Task: estimate the GAM result for Ba2Ca2SiGeTe8 [Pm].
Answer: hole mass (harmonic mean over directions) 0.508 m_e